Calculated properties

LiMnCoSb (space group F-43m)
functional: DFT (PBE)
density ρ: 7.26 g/cm³
energy above the convex hull of competing phases: 119 meV per atom
energy of cohesion: 3.45 eV atom⁻¹
total DOS at the Fermi energy: 0.28 per eV per atom